Computed values

Compound	Symmetry	Case	Method	Result
BaMo0.35W0.65O4	I41/a	random alloy	DFT (r2SCAN)	enthalpy of mixing 0.1 meV per atom; solid-solution interaction parameter W 0.002 eV per shared site; mass density 5.83 g/cm^3; volume expansion relative to Vegard's rule 0.0 %
Bi1.875As0.125S3	Pnma, no. 62	statistically disordered mixed crystal	r²SCAN+rVV10	enthalpy of mixing 0.6 meV per atom; solid-solution interaction parameter W 0.025 eV per shared site; mass density 6.61 g/cm^3; volume expansion relative to Vegard's rule 0.5 %
SrBi0.5Sb1.5O6	P-31m, no. 162	statistically disordered mixed crystal	DFT (r2SCAN)	enthalpy of mixing 3.6 meV per atom; solid-solution interaction parameter W 0.087 eV per shared site; mass density 5.83 g/cm^3; volume expansion relative to Vegard's rule 0.0 %
MnIr0.25Ga0.75	P4/mmm	random alloy	DFT (r2SCAN)	enthalpy of mixing 3.4 meV per atom; solid-solution interaction parameter W 0.036 eV per shared site; mass density 9.01 g/cm^3; volume expansion relative to Vegard's rule 2.4 %
Ba1.125Sr1.875GeO	Pnma	random alloy	r²SCAN+rVV10	enthalpy of mixing 18.5 meV per atom; solid-solution interaction parameter W 0.131 eV per shared site; mass density 4.95 g/cm^3; volume expansion relative to Vegard's rule 0.4 %
Y0.25Ca0.75PtGe2	Immm, no. 71	statistically disordered mixed crystal	DFT (r2SCAN)	enthalpy of mixing -1.9 meV per atom; solid-solution interaction parameter W -0.041 eV per shared site; mass density 8.32 g/cm^3; volume expansion relative to Vegard's rule 0.0 %
Gd3Bi0.75Sb0.25O3	C2/m, no. 12	statistically disordered mixed crystal	DFT (r2SCAN)	enthalpy of mixing 0.2 meV per atom; solid-solution interaction parameter W 0.009 eV per shared site; net spin magnetic moment per atom 0.00 μB per atom; mass density 8.58 g/cm^3; volume expansion relative to Vegard's rule 0.0 %
LaV0.5Fe0.5O3	P2_1/c, no. 14	statistically disordered mixed crystal	r²SCAN+U	enthalpy of mixing 4.6 meV per atom; solid-solution interaction parameter W 0.092 eV per shared site; net spin magnetic moment per atom 0.00 μB per atom; mass density 6.54 g/cm^3; volume expansion relative to Vegard's rule 0.1 %